Calculated properties

When an O atom (bonded to 2 Ga and 1 Zn; 3.36 Å from the defect) (the lower in coupling of 2 such) at an O vacancy with two H 3.4 and 5.8 Å away (charge +2; as one H on metal and a hydroxyl; the missing O was bonded to 2 Ga and 1 Zn; the metals nearest to the vacant site are Ga at 1.7 Å, Ga at 2.0 Å, Zn at 2.2 Å, Ga at 3.3 Å and Zn at 3.4 Å) in amorphous ternary oxide containing gallium and zinc in a mole ratio of 2 to 1 is calculated with HSE06 on r²SCAN geometries (remark: such values missed their lab check; a learned potential made the glass; includes a lasting rearrangement of the glass), the ¹⁷O quadrupole coupling constant (C_Q) is 4.71 MHz.

We ran PBEsol on HSE06 geometries on the N self-interstitial neighboring Mn incorporated on the Ga sublattice (N_i–Mn_Ga) in wurtzite gallium nitride (charge +1, spin 2, about Cs symmetry, nucleus: N with 1 N at 1.27 Å, 2 Ga at 2.01 Å and 1 Mn at 2.03 Å, part of the defect, 2.03 Å from the atom with the most spin) (remark: a state with opposed spins is lower; not HSE06's ground state) and found that its isotropic hyperfine parameter A_iso of ¹⁴N is 3.40 MHz, its nitrogen-14 anisotropic hyperfine parameter (A∥ − a)/2 is 3.40 MHz, its quadrupolar coupling constant CQ for nitrogen-14 is -1.79 MHz and its net spin within the atom's Voronoi cell is 0.233 electrons.